DFT results

Ba4O3F2 (C2/m) by HSE06 → computed E_g 4.20 eV
AuCuPdTi (I-4m2) by SevenNet-0 (machine-learned potential) → mean atomic volume 15.3 Å3/atom
AlGaIn3As5 (Cm) by r²SCAN-L → hole eff. mass (directional harmonic avg.) 0.078 m_e
Al3Ti4 (P6/mmm) by HISS → compression modulus 129 GPa
GeSi5C6 (C222) by r²SCAN+rVV10 → computed E_g 1.77 eV
NbCo2Si2 (I4/mmm), (100) in-plane biaxial strain of +2.4% by LDA → computed E_g 0.00 eV
CdZn3Se3Te (R3m) by HSE06 → computed E_g 1.75 eV
Rb2TeO2F4 (I4/m) by r²SCAN → unit-cell edge length a 5.925 Å, cell length c 9.803 Å, calculated density 3.924 g/cm^3, average distance from each atom to its closest neighbor 2.129 Å
GaLi2 (Cmcm) by r²SCAN → d_max from Ga to its first coordination shell 3.155 Å
HgCdPb4S4Se2 (P1) by r²SCAN → average electron effective mass 0.25 m_e
Al2NP (Pmn21), (001) in-plane biaxial strain of +1.5% by r²SCAN0 → computed smallest direct gap 1.985 eV
Mg3Hg2Te5 (R3m), at 4 GPa by HSE06 → unit-cell edge length a 4.487 Å, cell length c 54.27 Å, calculated density 5.855 g/cm^3, average distance from each atom to its closest neighbor 2.727 Å, minimum distance from Hg to its nearest neighbors 2.760 Å, d_max from Hg to its first coordination shell 2.771 Å
RuMoVTa (P4mm) by r²SCAN → lowest zone-center optical phonon frequency (negative if imaginary) 128.9 cm-1
InSbSe3 (Cmc21) by MS1 (remark: doubtful: it includes the strain energy of another functional's geometry) → enthalpy of formation -0.35 eV atom⁻¹
TaZrCo4Si4 (Cmmm), (001) in-plane biaxial strain of -0.8% by PBEsol → N(E) within ~0.2 eV of E_F 0.464 states/eV per atom, ΔE vs. the undeformed cell 2.415 meV per atom, average in-plane normal stress (+ tensile, − compressive) -3.827 GPa
ZnMgSi2As4 (I-4) by TM → hole eff. mass (directional harmonic avg.) 0.217 m_e